DFT results

* 3C-SiC (F-43m), W on Si's site, 3C polytype, charge +1, spin 1/2, about D2d symmetry, nucleus: C with 3 Si at 1.89 to 1.91 Å and 1 W at 1.99 Å, 1.99 Å from the atom with the most spin, mean of 4 alike: HSE06 principal ¹³C hyperfine value (smallest in size) -11.8 MHz, principal ¹³C hyperfine value (middle in size) -15.2 MHz, principal ¹³C hyperfine value (largest in size) -17.7 MHz, core-polarization part of the isotropic ¹³C hyperfine coupling 1.34 MHz
* C (Fd-3m), Mg on C's site next to O on C's site, charge +2, spin 1, about C3v symmetry, nucleus: C with 4 C at 1.48 to 1.55 Å, 1.48 Å from the atom with the most spin, mean of 3 alike: HSE06 principal ¹³C hyperfine value (smallest in size) -5.58 MHz, principal ¹³C hyperfine value (middle in size) -8.55 MHz, principal ¹³C hyperfine value (largest in size) -9.00 MHz, core-polarization part of the isotropic ¹³C hyperfine coupling 0.12 MHz